Calculated properties

ZrNi4Au [F-43m, no. 216]
functional: r2SCAN-L
electronic DOS in a window of about ±0.2 eV centered on the Fermi energy: 0.639 states/eV per atom

ZrIr2Ni [P4/mmm, no. 123]
functional: HSE06
electronic DOS in a window of about ±0.2 eV centered on the Fermi energy: 0.516 states/eV per atom
mean Fermi velocity ⟨vF⟩: 5.064 10⁵ m/s
modulus of rigidity (Hill average): 139.1 GPa
aggregate Young's modulus Y (VRH): 353.6 GPa
elastic stiffness coefficient c11: 400.9 GPa
elastic stiffness coefficient c12: 172.0 GPa

HfZrNb2Ge2 [I4mm, no. 107]
functional: LDA
electronic DOS in a window of about ±0.2 eV centered on the Fermi energy: 0.476 states/eV per atom

LaYCuZn [F-43m, no. 216]
functional: r²SCAN
electronic DOS in a window of about ±0.2 eV centered on the Fermi energy: 0.743 states/eV per atom
mean Fermi velocity ⟨vF⟩: 4.070 10⁵ m/s

VTa3CN3 [P3m1, no. 156], on the lattice of VW3CN3
functional: r²SCAN
electronic DOS in a window of about ±0.2 eV centered on the Fermi energy: 0.375 states/eV per atom

HfAuZn2 [F-43m, no. 216]
functional: LDA
electronic DOS in a window of about ±0.2 eV centered on the Fermi energy: 0.324 states/eV per atom
mean Fermi velocity ⟨vF⟩: 7.110 10⁵ m/s

Sc2RuAg2 [I4/mmm]
functional: PBEsol
electronic DOS in a window of about ±0.2 eV centered on the Fermi energy: 0.449 states/eV per atom
modulus of rigidity (Hill average): 51.51 GPa
aggregate Young's modulus Y (VRH): 135.5 GPa
elastic stiffness coefficient c11: 194.9 GPa
elastic stiffness coefficient c12: 88.94 GPa
elastic stiffness coefficient c13: 95.67 GPa

TiCu2 [P6/mmm, no. 191]
functional: MS2
electronic DOS in a window of about ±0.2 eV centered on the Fermi energy: 0.680 states/eV per atom
mean Fermi velocity ⟨vF⟩: 4.095 10⁵ m/s

Si3C [P-3m1, no. 164], +3% uniaxial strain along [11-20], other dimensions held
functional: HSE06
electronic DOS in a window of about ±0.2 eV centered on the Fermi energy: 0.100 states/eV per atom
E(ε) − E(0): 7.836 meV/atom
uniaxial stress (tension positive): 5.838 GPa

Ag2Sn3 [P-3m1, no. 164]
functional: HSE06
electronic DOS in a window of about ±0.2 eV centered on the Fermi energy: 0.325 states/eV per atom

SnGe [P-6m2], -1.5% uniaxial strain along [0001]
functional: optB86b-vdW
electronic DOS in a window of about ±0.2 eV centered on the Fermi energy: 0.048 states/eV per atom

Mn4Fe2GeSi [P-4m2], at 8 GPa
functional: LDA
remark: doubtful
electronic DOS in a window of about ±0.2 eV centered on the Fermi energy: 0.409 states/eV per atom
spin polarization near EF: 80.03 %
largest local magnetic moment (spin contribution): 2.837 μ_B